| Compound | Space group | System | Method | Remark | Result |
|---|---|---|---|---|---|
| tetragonal GaPtMg | I4mm | - | RPA@r²SCAN | - | energy of formation -0.64 eV/atom |
| C11b Pd2Hf | - | - | mBEEF | - | energy of formation -0.89 eV/atom |
| monoclinic Sn2CuPd2Ni3 | Pm | - | vdW-DF-cx | - | density of states within about 0.2 eV of the Fermi level 0.528 states/eV per atom |
| rhombohedral Sr2SI2 | R-3m | - | BEEF-vdW | - | calculated band gap 3.26 eV |
| orthorhombic PtAgCu4Co2 | Pmm2 | - | r2SCAN meta-GGA | - | density of states within about 0.2 eV of the Fermi level 0.516 states/eV per atom; spin polarisation near the Fermi level -47.02 %; largest spin moment on one atom 2.029 μB |
| FeMnAl2 | P4/mmm | - | r2SCAN meta-GGA | doubtful: it relaxed to a cell whose proportions differ from the given one's by over 8%; without LO-TO splitting | top optical phonon 341 cm-1 |
| rhombohedral Tl3SO3F3 | R3 | - | GGA-PBEsol | - | median energy of the optical transitions 5.922 eV |
| rhombohedral Ga12Ni3CuNb8 | R-3m | keeping the Nb8CuNi3Al12 lattice | GGA-PBEsol | - | density of states within about 0.4 eV of the Fermi level 0.490 states/eV per atom |
| tetragonal Co2PtAl5 | I4/mmm | - | HSE06 hybrid DFT | - | volume 13.1 Å³/atom |
| tetragonal AlKSe2 | I4/mcm | - | HSE06 hybrid DFT | - | volume 26.5 Å³/atom |
| Ti7Bi | I4/mmm | -1.5% biaxial strain in the (110) plane | r2SCAN meta-GGA | - | strain normal to the (110) plane 0.829 % |
| cubic He | Im-3m | - | HSE06+D3 | - | calculated band gap 20.46 eV |